AlN, complex of B replacing Al and Ca replacing Al, charge +1, C1 symmetry; HSE06 at r2SCAN's lattice; bond length B-N (the shortest at the defect) 1.442 Å